Compound; Case; Method; Remark; Isotropic ¹⁷O hyperfine constant A_iso [MHz]; Anisotropic ¹⁷O hyperfine coupling constant b (A∥ = a + 2b) [MHz]
baddeleyite-type HfO2; vanadium substitutional on hafnium, charge +2, spin 1/2, about C1 symmetry, nucleus: O with 1 V at 1.73 Å and 2 Hf at 2.25 to 2.44 Å, 2.58 Å from the atom with the most spin; r2SCAN on HSE06 geometries; "a lower, rearranged state exists; in a test radical the isotropic part was over 25% off the all-electron value"; -5.81; -4.93